Calculated properties

crystal & space group & system & method & remark & energy of substitution [eV] \\
\hline
KMo2AgC2 & P-6m2 & Cu substituting for Ag, 1 in 4 & PBE & - & 0.2 \\
ordered HfSiSe$_{0.5}$S$_{0.5}$ & P4mm, No. 99 & Cl at the S position (Cl$_\text{S}$), 1 out of 4 & PET-OMat-S+D3(BJ) (machine-learned potential) & - & 0.6 \\
Ca4P2O & I4/mmm & N substituting for O, 1 in 5 & MACE-MPA-0 (machine-learned potential) & - & 4.1 \\
Hf$_2$ZrC$_3$ & P$\bar{3}$m1, No. 164 & P at the C position (P$_\text{C}$) (next to 3 Hf and 3 Zr), 1 out of 12 & revPBE & doubtful: it includes the strain energy of another functional's geometry & 0.4 \\
Bi$_2$Sb$_4$Te$_9$ & P$\bar{1}$, No. 2 & I at the Te position (I$_\text{Te}$) (site 3 of 5), 1 out of 18 & MACE-MPA-0+D3(BJ) (machine-learned potential) & - & -0.6 \\
trirutile Ta$_2$VO$_6$ & - & Rh at the vanadium position (Rh$_\text{V}$), 1 out of 4 & PBEsol & not the ground state; doubtful & 3.6 \\
paraelectric CsH$_2$PO$_4$ & - & Si at the P position (Si$_\text{P}$), 1 out of 4 & r2SCAN & - & 1.0 \\
Al$_3$GaSb$_3$Bi & Pmm2, No. 25 & Si at the Al position (Si$_\text{Al}$) (next to 1 Bi and 3 Sb), 1 out of 12 & PBEsol & doubtful & 1.0 \\
NbP & I4$_1$md, No. 109 & As at the P position (As$_\text{P}$), 1 out of 18 & PBEsol & - & 0.8 \\
ordered Hf$_{0.5}$Zr$_{0.5}$GeS & P4mm, No. 99 & P at the S position (P$_\text{S}$) (next to 4 Hf and 1 Zr), 1 out of 8 & PBE & - & 0.6 \\
GaAl$_3$N$_3$P & P3m1, No. 156 & Si at the Al position (Si$_\text{Al}$) (next to 1 N), 1 out of 12 & MACE-MPA-0 (machine-learned potential) & - & 0.7 \\
3C-SiC & F-43m & As substituting for C, 1 in 27 & PET-OMat-S (machine-learned potential) & - & 2.9 \\